When HfFe2B2 in I4/mmm is calculated with PBEsol+DMFT, the maximum dynamically screened moment of a d shell in the paramagnetic state is 1.085 μB and the largest instantaneous d-shell moment m_inst is 2.004 μB.

When Mn₂IrRhCo₂Al₂ in No. 115 is calculated with PBEsol+DMFT, the maximum dynamically screened moment of a d shell in the paramagnetic state is 3.545 μB and the largest instantaneous d-shell moment m_inst is 3.715 μB.

We ran PBEsol+DMFT on MnAl in No. 221 and found that its maximum dynamically screened moment of a d shell in the paramagnetic state is 1.976 μB and its largest instantaneous d-shell moment m_inst is 2.574 μB.

We ran PBEsol+DMFT on the (111) surface of ScRh3 in Pm-3m (4.5 Å film) and found that its maximum dynamically screened moment of a d shell in the paramagnetic state is 0.149 μB, its largest instantaneous d-shell moment m_inst is 1.250 μB and its quasiparticle mass renormalisation is 1.202.

We ran PBEsol+DMFT on Heusler MnCo₂Sb in No. 225 and found that its maximum dynamically screened moment of a d shell in the paramagnetic state is 3.603 μB and its largest instantaneous d-shell moment m_inst is 3.738 μB.

When Mn₂FePtNi₄ in No. 2 is calculated with PBEsol+DMFT, the maximum dynamically screened moment of a d shell in the paramagnetic state is 3.238 μB and the largest instantaneous d-shell moment m_inst is 3.476 μB.

When RhBiS₂ in No. 166 is calculated with PBEsol+DMFT, the maximum dynamically screened moment of a d shell in the paramagnetic state is 0.000 μB and the largest instantaneous d-shell moment m_inst is 1.169 μB.

When Mn(Ni) in Co₂NiCuAl₄ in No. 99 (substituted fraction x = 1/4) is calculated with PBEsol+DMFT, the maximum dynamically screened moment of a d shell in the paramagnetic state is 0.602 μB and the largest instantaneous d-shell moment m_inst is 1.901 μB.

We ran PBEsol+DMFT on SrV₄O₁₀ in No. 2 and found that its maximum dynamically screened moment of a d shell in the paramagnetic state is 0.896 μB and its largest instantaneous d-shell moment m_inst is 1.597 μB.

We ran PBEsol+DMFT on Sn substituting for Pt in L12 Mn3Pt in Pm-3m (25% Sn) and found that its maximum dynamically screened moment of a d shell in the paramagnetic state is 3.697 μB and its largest instantaneous d-shell moment m_inst is 3.821 μB.

When SrMn2Si2 in Fmmm is calculated with PBEsol+DMFT, the maximum dynamically screened moment of a d shell in the paramagnetic state is 3.295 μB and the largest instantaneous d-shell moment m_inst is 3.495 μB.

We ran PBEsol+DMFT on the MgVN₂ (11-20) surface in No. 166 (4.3-Å-thick slab) and found that its maximum dynamically screened moment of a d shell in the paramagnetic state is 0.691 μB, its largest instantaneous d-shell moment m_inst is 1.712 μB and its quasiparticle mass renormalisation is 1.657.